transition-state theory on RPBE//r2SCAN+rVV10 run on Ge(111) with a monolayer of H (one on each outermost Ge atom), etch step Cl2(g) → Cl (on a further Ge) + Cl (on a further Ge), with the surface's Ge-Ge and Ge-Ge parted, and Ge-H formed (the first reaction of Cl2 near the Ge-Ge back bond of (*Ge)2GeCl2; once the site has reacted with 1 HCl), 1.25 nm² cell (remark: r2SCAN+rVV10 missed its lab check on barriers; a lower path may exist; another bond may react more easily) finished: log base 10 of the number of barrier crossings per second per open site from the gas at 25 °C and 1 Torr = -10.7, log base 10 of the number of barrier crossings per second per open site from the gas at 250 °C and 1 Torr = -4.7, log base 10 of the number of barrier crossings per second per open site from the gas at 600 °C and 1 Torr = -1.4
harmonic transition-state theory on optB88-vdW//rev-vdW-DF2 run on decomposition of adsorbed SiCl4 to adsorbed SiCl3 and adsorbed Cl on silicon-terminated NiSi2(111) with 13.0 preadsorbed silicon atoms per square nanometer, 1.15 nm² cell (remark: the same calculation in rev-vdW-DF2 missed its lab check on clean surfaces' barriers; the surface itself rearranges; the saddle is mainly another motion than the bond's breaking) finished: common logarithm of the rate constant of the back reaction in s⁻¹ per site, at 300 °C and unit coverages = -2.7
HSE06 on r2SCAN geometries run on Ga-Zn-O in the amorphous phase (Ga:Zn at. ratio 1:5), 60 Zn atoms, defect-free, quenched sample 3 (remark: such values missed their lab check; a learned potential made the glass) finished: all-site mean magnitude of C_Q (eQV_zz/h) for ⁶⁷Zn = 22.5 MHz, ⁶⁷Zn QCC C_Q (mean magnitude over the 47 atoms with oxygen coordination number 4) = 22.6 MHz, ⁶⁷Zn QCC C_Q (mean magnitude over the 11 atoms with oxygen coordination number 5) = 16.8 MHz
r2SCAN meta-GGA run on amorphous In-Zn oxide (In:Zn = 5:1), 12 O atoms (those within 4 Å of the defect) at an O vacancy holding one H (charge +1; as H on metal; the missing O was bonded to 4 In; nearest metals In at 2.0 Å, In at 2.4 Å, In at 2.5 Å, In at 2.7 Å and Zn at 3.1 Å) (remark: not checked against measurements; a learned potential made the glass; without the cell's charged background, about 0.2 eV higher per unit of positive charge) finished: average initial-state O 1s core-level binding energy shift relative to the same atoms in the defect-free structure = 0.14 eV